formula & symmetry & theory & highest zone-center phonon frequency of the computed cell [cm⁻¹] & energy relative to the composition-weighted average of Li$_2$MgGeS$_4$ and Li$_2$MgGeSe$_4$ in their I-4 forms [meV per atom] \\
\hline
Li2MgGeSe3S & P1 & r2SCAN meta-GGA & 377.0 & 2.592 \\